1. CsSc12Ga6Te12 (space group P-62m): r²SCAN+rVV10 incompressibility 33 GPa
2. Pd5Tl3 (space group Pbcm), V_{Pd}[0] center, Pd-rich conditions: r2SCAN E_form 0.00 eV
3. W24N47F (space group C2): r²SCANh mean atomic volume 20.2 Å^3/atom
4. Ti18Al5Sn7N9 (space group P1): r2SCAN ρ_calc 5.79 g/cm3, E_hull (compound itself excluded from the hull) 30 meV atom⁻¹, cohesive energy per atom 5.43 eV/atom, N(EF) 0.32 per eV per atom